First-principles data

PBE+U gives trigonal Cu2AgF3 (P-3m1, no. 164) a maximum atom-resolved spin moment of 0.117 Bohr magnetons.
DFT (LDA) predicts that tetragonal Mn3S2Se (I-4m2, no. 119) (remark: not the ground state) has a maximum atom-resolved spin moment of 4.811 Bohr magnetons.
DFT-PBEsol predicts that PtNi6 (C2/m) (spins alternating (010) planes) has a maximum atom-resolved spin moment of 0.000 Bohr magnetons and a ΔE relative to the ferromagnetic (FM) start of 44.50 meV per Ni atom.
DFT (r2SCAN) predicts that orthorhombic YAgMnO4 (Pbcm, no. 57) has a maximum atom-resolved spin moment of 2.870 Bohr magnetons.
DFT-PBEsol predicts that rhombohedral La2FeAlO6 (R-3, no. 148) ((0001) biaxial strain, ε = -1%) has a maximum atom-resolved spin moment of 0.874 Bohr magnetons.
r²SCAN+rVV10 predicts that a nanosheet of ordered CrI0.5Br2.5 (biaxial strain ε∥ = +1%) has a maximum atom-resolved spin moment of 2.834 Bohr magnetons.
PBE+U predicts that orthorhombic Eu5Pt2Ga3 (Cmcm, no. 63) has a maximum atom-resolved spin moment of 6.800 Bohr magnetons.
DFT-PBE gives monoclinic Cr2VAs2I2 (C2/m, no. 12) (+2.4% [001] uniaxial strain) a maximum atom-resolved spin moment of 3.708 Bohr magnetons.
DFT (r2SCAN) gives rhombohedral KTl6VO6 (R-3m, no. 166) a maximum atom-resolved spin moment of 0.000 Bohr magnetons.
DFT (r2SCAN) gives orthorhombic CsPdCoF5 (Imma, no. 74) a maximum atom-resolved spin moment of 2.760 Bohr magnetons.
DFT-PBE predicts that CoNi2TeO6 (R3) has a maximum atom-resolved spin moment of 2.547 Bohr magnetons.
revPBE predicts that tetragonal Fe2IrPd (P4/mmm, no. 123) ((001) biaxial strain, ε = -1.6%) has a maximum atom-resolved spin moment of 2.876 Bohr magnetons.
PBE+U gives orthorhombic Ca3Mn2O7 (Cmc2_1, no. 36) a maximum atom-resolved spin moment of 3.100 Bohr magnetons.
DFT (r2SCAN) gives monoclinic WTa5Cr2N8 (C2/m, no. 12) (remark: doubtful: the run may have ended in a false, metastable or unconverged electronic or spin state) a maximum atom-resolved spin moment of 0.000 Bohr magnetons.
DFT (r2SCAN) predicts that orthorhombic CoRhO3 (Cmcm, no. 63) has a maximum atom-resolved spin moment of 2.680 Bohr magnetons.
DFT (r2SCAN) predicts that Cs2Ti3MnO9 (C2/m) has a maximum atom-resolved spin moment of 2.860 Bohr magnetons.